Simulation summary

[r2SCAN] Sr-Sn compound Sr3Sn13 (space group No. 38): energy of formation = -0.22 eV per atom
[r2SCAN] RbKHfO3 (rubidium potassium hafnium oxide) (space group No. 15): energy of formation = -2.70 eV per atom
[r2SCAN] Dy3CuSnSe7 (space group P63): energy of formation = -1.49 eV per atom
[r2SCAN] μ-Nb6Fe7 (space group No. 166): energy of formation = -0.03 eV per atom
[r²SCAN+rVV10] C14H9F3N4O (space group No. 2): energy of formation = -0.23 eV per atom
[r2SCAN] NiAs-type VP (space group P63/mmc): energy of formation = -0.92 eV per atom [experiment: formation enthalpy = -255.2 kJ/mol (298 K, relative to red phosphorus)]
[r2SCAN] Pd-Cu-Zn compound Pd6Cu2Zn (space group No. 69): energy of formation = -0.22 eV per atom
[r²SCAN+rVV10] Ba8Bi5Sb (barium bismuth antimonide) (space group No. 82): energy of formation = -1.19 eV per atom
[r²SCAN+rVV10] Ba2HgTe2F2 (space group No. 115): energy of formation = -2.49 eV per atom
[r2SCAN] Rh-Cu-Zn compound Rh6CuZn5 (space group No. 71): energy of formation = -0.33 eV per atom
[r²SCAN+rVV10] Bi34Ir3Br37 (bismuth iridium bromide) (space group No. 1): energy of formation = -0.52 eV per atom
[r2SCAN] Na15SnGe8P (space group No. 63): energy of formation = -0.26 eV per atom